crystal; symmetry; case; theory; remark; result
Sr3As2; No. 164; -; PET-MAD-S 1.6 (machine-learned potential); doubtful: it relaxed to a cell whose proportions differ from the given one's by over 8%; average volume per atom 33.7 A^3/atom
GaSn2CuO4; No. 12; +3% uniaxial strain along [001]; HSE12s; without LO-TO splitting; ω_max(Γ) 660 1/cm
PtPd3Sc2; No. 166; on the lattice of Sc2Co3Pt; SevenNet-l3i5 (machine-learned potential); -; lowest optical-branch frequency at the BZ center (negative for an imaginary mode) -85.97 1/cm
NbVC; P21/m; -; LDA; -; average volume per atom 12.0 A^3/atom
Al7P4As3; No. 146; -; r²SCAN+SOC; -; ΔEf -0.70 eV atom⁻¹
Sc3Cu3SiSe8; No. 81; -3.6% biaxial strain in the (001) plane; HSE06; -; average volume per atom 24.5 A^3/atom
Li2ScSb; No. 123; -; r²SCAN; -; "D(E) averaged from about 0.2 eV below to about 0.2 eV above EF 0.282 states/eV per atom; average band velocity magnitude at EF 4.181 10⁵ m/s; direction-averaged Drude plasma frequency 2.739 eV; intraband plasma frequency ωp (E ∥ ab) 3.117 eV; Drude plasma energy ħω_p along the c axis 1.752 eV; bulk resistivity × MFP, directional mean 31.00 10⁻¹⁶ Ω m²"
Hf2CaSrO6; No. 26; -; PBEsol; -; computed band gap 4.29 eV